Computed values

When SnZr4S10 (space group C2/m) is calculated with SCAN+rVV10 (remark: doubtful: it includes the strain energy of another functional's geometry), the heat of formation is -1.56 eV per atom.
When BiTi2Sb3 (space group Fmm2) (+0.5% biaxial strain in the (001) plane) is calculated with GAM, the N(E) within ~0.2 eV of EF is 0.470 states/eV per atom, the ΔE vs. the undeformed cell is 0.107 meV/atom and the avg. in-plane stress (+ = tension) is 0.847 GPa.
When AgBSi4N4 (space group P-43m) is calculated with HSE06, the theoretical direct band gap is 2.112 eV and the directional harmonic mean hole mass ⟨1/mh*⟩⁻¹ is 1.335 m_0.
When Fe3C2 (space group Cmcm) is calculated with optPBE-vdW, the magnetic moment is 0.75 Bohr magnetons per atom.